{"formula": "Ge (germanium)", "sg": "Fd3̄m, no. 227", "case": "(100) surface, Ge atom 1.19 Å beneath the top atom of a relaxed 1×1 slab, 19.9 Å thick, cleaved across a 1.42 Å interlayer gap", "xc": "r2SCAN", "outward displacement from the bulk site [Å]": 0.06, "lateral displacement from the bulk site [Å]": 0.00, "Bader charge [e]": -0.16, "shortest Ge-Ge distance [Å]": 2.464}
{"formula": "Ga₂O₃ (gallium oxide)", "sg": "C2/m, no. 12", "case": "(101) surface, β-gallia-type structure, axes b < c < a, β = 104°, 16.4 Å slab, relaxed in the 1×1 cell, a corrugated cut whose sides interlock by 1.27 Å, with Ga outermost on both sides, for the O atom 0.30 Å below the outermost atom", "xc": "r2SCAN", "remark": "may depend on the slab's thickness; the clean faces are a reconstruction, which may need heat to form", "outward displacement from the bulk site [Å]": 0.01, "lateral displacement from the bulk site [Å]": 1.93, "Bader charge [e]": -1.29, "shortest O-Ga distance [Å]": 1.849}